formula; space group; system; theory; remark; result
Ta-Nb-W compound TaNb₅W₂; I4/mmm; (100) facet, thickness t = 9.1 Å; DFT (PBEsol); -; density of states within about 0.2 eV of the Fermi energy 1.009 states/eV per atom
BeZnTe2; Cm; neutral Te vacancy (site 1 of 4), 32-atom cell; DD-RSH-CAM; -; "computed largest gap near E_F 2.502 eV; computed energy gap between occupied and unoccupied states 2.502 eV"
Pt-In compound Pt₅In; C2/m; (010) facet, thickness t = 8.5 Å; HSEsol; -; work function 5.36 eV
LaPt2B2C; I4/mmm; (100) surface, 5.8 Å film; HSE06 hybrid DFT; -; density of states within about 0.2 eV of the Fermi energy 0.433 states/eV per atom
GaAl5P6; R3; neutral Ga vacancy, 48-atom cell; GW (G0W0 from r²SCAN); -; "computed largest gap near E_F 1.571 eV; computed energy gap between occupied and unoccupied states 0.835 eV"
ZrSnS2Se2; C2/m; Sb substituting for Sn, 1 in 6; rVV10; -; substitution energy E_sub 0.34 eV
NaYPO₄F; C2/m; Hf_Y, 1 out of 4; r2SCAN meta-GGA; doubtful: differences from other cells or methods may come from unequal k-meshes, smearings or other settings; maximum local spin moment 0.504 Bohr magnetons
SrLaAuSTe₂; Cmcm; -; DFT (PBEsol); without LO-TO splitting; highest optical phonon frequency at Γ 240 cm^-1